We ran SG4 on neutral antisite tantalum on the tungsten sublattice (Ta<sub>W</sub>) (site 2 of 6) in ordered Ta<sub>0.5</sub>Nb<sub>0.5</sub>W<sub>7</sub> (Cmmm) (32-atom cell) and found that its average DOS within approximately ±0.4 eV of the Fermi level is 0.399 states/eV per atom. When the (11-20) face of ZrNbAlC (P-6m2) (6.3 Å film) is calculated with DFT-PBEsol, the γ<sub>surf</sub> is 2.4 J/m². When the (100) surface of Sr2MnO3F (P4/nmm) (9.5 Å film) is calculated with DFT-HSE06 (remark: not the ground state), the valence band maximum below the vacuum level is 3.5 eV. We ran DFT-PBEsol on InAlAsSb (R3m) and found that its ΔH<sub>f</sub> is -0.1 eV per atom. When TiVO<sub>4</sub> (I4<sub>1</sub>md) is calculated with rSCAN (remark: doubtful: it includes the strain energy of another functional's geometry), the ΔH<sub>f</sub> is -3.0 eV per atom. When substitutional copper on the cobalt site (Cu<sub>Co</sub>) in FeCoPtNi (Pmmm) (25% Cu) is calculated with DFT-PBEsol, the a-axis length is 3.601 Å, the cell length b is 3.630 Å, the unit-cell edge length c is 3.669 Å, the mean distance between the dopant and its 12 nearest neighbours is 2.588 Å and the change in average atomic volume is 0.667 %. We ran DFT-r2SCAN on Mo2Se3Te (C2/m) and found that its effective mass of electrons is 0.57 m_0. We ran DFT-PBEsol on a 2D sheet of Sb<sub>2</sub>Te<sub>5</sub> and found that its valence band maximum below the vacuum level is 5.1 eV. When neutral antisite aluminum on the platinum sublattice (Al<sub>Pt</sub>) in Mn<sub>2</sub>CoPtNi<sub>2</sub>Al<sub>2</sub> (P-4m2) (32-atom cell, from the pure elements) is calculated with DFT-PBEsol, the energy of formation is 1.2 eV. We ran DFT-r2SCAN on Mo<sub>4</sub>Rh<sub>8</sub>CoNi<sub>3</sub> (Cm) and found that its average DOS within approximately ±0.4 eV of the Fermi level is 0.803 states/eV per atom, its electron spin polarization in an energy window around E<sub>F</sub> is -4.11 %, its maximum site-projected spin moment is 1.673 μ_B and its mixing enthalpy with respect to Amm2 MoRh<sub>2</sub>Co and Amm2 MoRh<sub>2</sub>Ni is 2.168 meV/atom. When SrTeO<sub>4</sub> (strontium tellurate) (Pbcn) is calculated with HISS, the calculated band gap is 5.4 eV. We ran r²SCAN+SOC on the (001) face of VMo<sub>2</sub> (I4/mmm) (4.6 Å film) and found that its net magnetization is 0.6 μ_B/atom. We ran DFT-PBEsol on substitutional sulfur on the oxygen site (S<sub>O</sub>) in Cs<sub>2</sub>MoOBr<sub>5</sub> (I4mm) (1 in 4) and found that its total magnetic moment per cell is 4 μ_B and its maximum site-projected spin moment is 0.677 μ_B. When Nb substituting for Sc (12-fold site) in Sc6Sn2Si (P31m) (1 in 18) is calculated with DFT-r2SCAN, the substitutional energy is 0.6 eV. We ran r²SCAN-L on CaLa<sub>5</sub>Au<sub>6</sub> (Immm) and found that its calculated band gap is 0.0 eV. When substitutional beryllium on the magnesium site (Be<sub>Mg</sub>) in CsKMgPb (P2<sub>1</sub>/m) (1 in 8) is calculated with DFT-HSE06, the calculated widest DOS gap near the Fermi level E<sub>F</sub> is 0.436 eV and the calculated highest occupied to lowest unoccupied eigenvalue gap is 0.436 eV. We ran DFT-HSE06 on substitutional silicon on the nitrogen site (Si<sub>N</sub>) (site 2 of 2) in Y<sub>5</sub>ScN<sub>6</sub> (C2/m) (1 in 24) and found that its calculated widest DOS gap near the Fermi level E<sub>F</sub> is 0.332 eV, its calculated highest occupied to lowest unoccupied eigenvalue gap is 0.332 eV, its total magnetic moment per cell is 1 μ_B and its maximum site-projected spin moment is 0.355 μ_B. When the (100) face of Ag<sub>2</sub>TeI<sub>4</sub> (I4/m) (16.0 Å film) is calculated with DFT-HSE06, the calculated lowest direct bandgap is 2.021 eV. When substitutional chlorine on the selenium site (Cl<sub>Se</sub>) in rock-salt magnesium selenide (Fm-3m) (1 in 27) is calculated with DFT-HSE06, the calculated widest DOS gap near the Fermi level E<sub>F</sub> is 2.593 eV and the calculated highest occupied to lowest unoccupied eigenvalue gap is 0.000 eV. When undoped MgSe (zinc blende, F-43m) is measured, the band gap is 4.05 eV (300 K). We ran r²SCAN+rVV10 on a 2D sheet of PtSe<sub>2</sub> (platinum diselenide) (R-3m) (2 layers) and found that its cleavage energy is 0.4 J/m². We ran r²SCAN+D3(BJ) on a sheet of HfZr2S6 (R-3) (1 layer) and found that its electron affinity χ is 5.2 eV. When the (10-10) surface of Mg3Y2Au4 (P-3m1) (12.3 Å film) is calculated with DFT-HSE06 (remark: doubtful: it includes the strain energy of another functional's geometry), the γ<sub>surf</sub> is 1.1 J/m². We ran DFT-r2SCAN on the (100) face of RbAu<sub>2</sub>PSe<sub>4</sub> (I222) (12.8 Å film) and found that its γ<sub>surf</sub> is 0.2 J/m². We ran DFT-HSE06 on the (100) face of Ba<sub>2</sub>SrS<sub>3</sub> (Immm) (11.0 Å film) and found that its valence band maximum below the vacuum level is 4.3 eV. When substitutional rhenium on the vanadium site (Re<sub>V</sub>) in D022 vanadium trialuminide (1 in 9) is calculated with DFT-HSE06, the substitutional energy is 0.6 eV. When the (100) face of Co<sub>3</sub>Ni (Pmmn) (6.0 Å film) is calculated with DFT-PBEsol, the net magnetization is 1.5 μ_B/atom. When Sr4HgPb2 (R-3m) is calculated with r²SCAN+rVV10 (remark: doubtful: the gap is so narrow that the bands may be inverted), the effective mass of electrons is 0.38 m_0. We ran DFT-r2SCAN on the (010) face of CaLa<sub>2</sub>HfO<sub>6</sub> (P2<sub>1</sub>/c) (11.9 Å film) and found that its valence band maximum below the vacuum level is 5.6 eV. We ran DFT-HSE06 on a 2D sheet of CaOCl and found that its electron affinity χ is 3.2 eV. When BaCa<sub>2</sub>Ni<sub>3</sub>Sn<sub>3</sub>Ge<sub>6</sub> (Fmm2) is calculated with DFT-r2SCAN, the volume per atom is 21 A^3/atom. We ran DFT-HSE06 on CoPd<sub>3</sub>Ni<sub>4</sub> (I4/mmm) (remark: doubtful: the run may have ended in a false, metastable or unconverged electronic or spin state) and found that its average DOS within approximately ±0.2 eV of the Fermi level is 0.413 states/eV per atom, its electron spin polarization in an energy window around E<sub>F</sub> is -49.45 % and its maximum site-projected spin moment is 2.201 μ_B. When the (100) face of alpha-yttrium sulfide fluoride (P4/nmm) (14.9 Å film) is calculated with r²SCAN+D3(BJ)+SOC, the valence band maximum below the vacuum level is 5.8 eV.